DFT results

* isolated Os⁰–Tl⁰ atom pair, lowest-energy state found, with respect to the isolated atoms: scalar-relativistic ωB97M-V (remark: not checked against measurements; lacks spin-orbit coupling, which matters here) E_int at R = 2 Å 3.359 eV, E_int at R = 2.2 Å 0.087 eV, E_int at R = 2.4 Å -1.276 eV
* isolated Lu⁰–Pb⁰ atom pair, lowest-energy state found, with respect to the isolated atoms: scalar-relativistic PBE0 (remark: not checked against measurements) E_int at R = 1 Å 329.6 eV, E_int at R = 1.1 Å 211.6 eV